Computed values

Calculations on a layer of Ga₃InAs₄ on +0%-strained GaAs, starting with the cation plane with VASP (LAK) (remark: positive if it keeps its carrier in the second material) yield a ΔE_CB of -0.240 eV.
Calculations on a layer of GaIn₃P₄ on +0.8%-strained Ga₃InAs₄, starting with the cation plane with our DFT code (PBE) (remark: positive if it keeps its carrier in the second material) yield a ΔE_CB of 0.415 eV.
Calculations on AlIn₃P₃As grown anion-first on AlGa₃As₂Sb₂ that is strained by −0.5% with HSE06 with PBE spin-orbit shift and PBE potential alignment (remark: positive if it keeps its carrier in the second material) yield a ΔE_CB of 0.274 eV.